First-principles data

DFT-r2SCAN run on Co2Pt7 (P-31m) finished: transverse speed of sound in a polycrystal = 2.220 km/s, elastic Debye temperature = 303.4 K
DFT-r2SCAN run on orthorhombic CaLaAlSn intermetallic (Amm2), cell parameters taken from CaLaGaSn finished: transverse speed of sound in a polycrystal = 2.588 km/s, elastic Debye temperature = 277.5 K
SevenNet-l3i5 (machine-learned potential) run on Zr6O3N (R32), R32 order with 50% unlike pairs finished: transverse speed of sound in a polycrystal = 3.013 km/s, elastic Debye temperature = 414.2 K
DFT-PBEsol run on monoclinic ordered Ba0.5Sr0.5O2 (C2/m), external pressure of 12 GPa finished: transverse speed of sound in a polycrystal = 3.038 km/s, elastic Debye temperature = 426.8 K
DFT-r2SCAN run on Co4PdNi (P-6m2) finished: transverse speed of sound in a polycrystal = 3.219 km/s, elastic Debye temperature = 473.7 K
DFT-r2SCAN run on tetragonal manganese tin selenide Mn2SnSe4 (I-42m), cell parameters taken from Mn2GeSe4 (remark: doubtful: it relaxed to a cell whose proportions differ from the given one's by over 8%) finished: transverse speed of sound in a polycrystal = 1.578 km/s, elastic Debye temperature = 177.2 K
DFT-r2SCAN run on W2MnPtNi2 (P4mm) (remark: not the ground state) finished: transverse speed of sound in a polycrystal = 2.450 km/s, elastic Debye temperature = 342.5 K
PET-OMat-S (machine-learned potential) run on MgTiRh4Zn2 (I-4m2) finished: transverse speed of sound in a polycrystal = 2.834 km/s, elastic Debye temperature = 388.9 K